Within hybrid DFT (HSE06), stannite-type Cu₂CdSnSe₄ ([100], [001] shear strain component = +4.5%) is found to have a theoretical smallest direct gap of 0.545 eV. When unstrained Cu2CdSnSe4 (tetragonal, I-42m) is measured, the band gap is 0.89 eV. Within B3LYP, K2NaBi [P63/mmc] is found to have a theoretical smallest direct gap of 0.863 eV. SrCa₄MgS₆ [C2/m] was studied in DSH, where its theoretical smallest direct gap equals 4.872 eV and its median energy of the optical transitions equals 8.401 eV. Within r2SCAN0, SbGaO₂Se [P4mm] ((001) in-plane biaxial strain of +1.5%, no out-of-plane cell relaxation) is found to have a theoretical smallest direct gap of 3.366 eV and a median energy of the optical transitions of 6.557 eV. Within GLLB-SC, C4H12I4N2 [P-1] (at 6 GPa) is found to have a theoretical smallest direct gap of 2.821 eV. Cu₂In₂Te₃S [C2] was studied in hybrid DFT (HSE06), where its theoretical smallest direct gap equals 0.965 eV. Within M06-SX, AlInB₈P₆Sb₄ [Pm] is found to have a theoretical smallest direct gap of 0.934 eV. Within WC, YCuSnS₃ [P2₁/m] ((001)-plane biaxial strain: +3%) is found to have a theoretical smallest direct gap of 1.504 eV.